Simulation summary

At the WC level, TiV3C2 in P3m1 (on the lattice of TiTa3C2) shows a density of states within about 0.2 eV of the Fermi energy of 1.112 states/eV per atom, a spin polarization near the Fermi level of -4.84 % and a largest local magnetic moment (spin contribution) of 0.287 Bohr magnetons.
According to WC, vacancy-ordered double perovskite Rb2WCl6 has a density of states within about 0.2 eV of the Fermi energy of 1.236 states/eV per atom.
At the DFT (r2SCAN) level, Ga4BSb5 in R3m, no. 160 (on the lattice of Al4BSb5) shows a density of states within about 0.2 eV of the Fermi energy of 0.029 states/eV per atom.
According to DFT (PBEsol), BaCrNiAs2 in I-4m2 (at 12 GPa) has a density of states within about 0.2 eV of the Fermi energy of 0.548 states/eV per atom, a spin polarization near the Fermi level of 17.32 % and a largest local magnetic moment (spin contribution) of 1.722 Bohr magnetons.
According to DFT (LDA), CaCo2O6 in P-31m, no. 162 has a density of states within about 0.2 eV of the Fermi energy of 0.627 states/eV per atom, a spin polarization near the Fermi level of -70.71 % and a largest local magnetic moment (spin contribution) of 1.087 Bohr magnetons.
According to DFT (PBEsol), CaCu2P4 in I4/mmm, no. 139 has a density of states within about 0.2 eV of the Fermi energy of 0.344 states/eV per atom, a shear modulus (VRH average) of 23.35 GPa, an E_VRH of 64.61 GPa, a stiffness matrix element C11 of 151.8 GPa, a stiffness matrix element C12 of 59.41 GPa and a stiffness matrix element C13 of 74.37 GPa.
According to DFT (PBEsol), Al4La in I4/mmm, no. 139 has a density of states within about 0.2 eV of the Fermi energy of 0.542 states/eV per atom, a Drude ħω_p (rms average over x, y and z) of 5.768 eV, a ⟨ρλ⟩ (orientational average) of 10.25 10⁻¹⁶ Ω m², a ρλ perpendicular to the c-axis of 11.08 10⁻¹⁶ Ω m² and a ρ_0 × λ (∥ c) of 8.911 10⁻¹⁶ Ω m².
According to hybrid DFT (HSE06), AuInSn in P6_3mc, no. 186 has a density of states within about 0.2 eV of the Fermi energy of 0.378 states/eV per atom.
According to OFR2, Ta3Ir5 in Amm2, no. 38 (at 6 GPa) has a density of states within about 0.2 eV of the Fermi energy of 0.546 states/eV per atom.
At the MS1 level, MoAl in Cmmm shows a density of states within about 0.2 eV of the Fermi energy of 0.526 states/eV per atom and an average band velocity magnitude at E_F of 6.923 10⁵ m/s.
At the rev-vdW-DF2 level, CeFeGe3 in I4mm, no. 107 (-1% uniaxial strain along [001]) (remark: doubtful: the average over energy may be far from the value at the Fermi level itself, and can even change the other way) shows a density of states within about 0.2 eV of the Fermi energy of 1.604 states/eV per atom.
According to optB86b-vdW, CuAg in P6/mmm (on the lattice of CuIn) has a density of states within about 0.2 eV of the Fermi energy of 0.315 states/eV per atom.